{"compound": "hafnium zirconate", "space_group": "Pc", "system": "aluminum–tantalum defect pair (AlHf–TaHf), polar orthorhombic phase, Hf and Zr in alternate (001) planes, charge -1, spin 1/2, about C1 symmetry, nucleus: Zr with 7 O at 2.08 to 2.29 Å, 3.39 Å from the atom with the most spin", "method": "r²SCAN on HSE06 geometries", "remark": "not checked against measurements", "quadrupole coupling eQVzz/h of ⁹¹Zr [MHz]": 31.3}
{"compound": "monoclinic zirconium(IV) oxide", "space_group": "P2_1/c", "system": "fluorine–fluorine defect pair (F_O–F_i), charge +1, spin 1/2, on the O site with 3 Zr at a mean 2.09 Å, about C1 symmetry, nucleus: Zr with 6 O at 2.05 to 2.29 Å and 2 F at 2.25 to 2.30 Å, 2.29 Å from the atom with the most spin", "method": "r²SCAN on HSE06 geometries", "quadrupole coupling eQVzz/h of ⁹¹Zr [MHz]": 31.8, "net spin on the atom (in its Voronoi cell) [electrons]": -0.008}
{"compound": "zircon-type ZrSiO4", "system": "vacancy–vacancy defect pair (VO–VO), charge -3, spin 1/2, about C1 symmetry, nucleus: Zr with 6 O at 2.13 to 2.72 Å and 1 Zr at 3.09 Å, 3.09 Å from the atom with the most spin", "method": "PBEsol on HSE06 geometries", "remark": "not checked against measurements", "quadrupole coupling eQVzz/h of ⁹¹Zr [MHz]": -38.5}
{"compound": "baddeleyite-type hafnium(IV) oxide", "system": "carbon–zirconium defect pair (CO–ZrHf), charge +3, spin 1/2, on the O site with 3 Hf at a mean 2.08 Å, about C1 symmetry, nucleus: Zr with 6 O at 2.01 to 2.22 Å and 1 C at 2.63 Å, part of the defect, 2.63 Å from the atom with the most spin", "method": "HSE06", "quadrupole coupling eQVzz/h of ⁹¹Zr [MHz]": 49.2, "field-gradient asymmetry η": 0.82, "net spin on the atom (in its Voronoi cell) [electrons]": 0.005, "net d spin on the atom (in its PAW sphere) [electrons]": 0.003}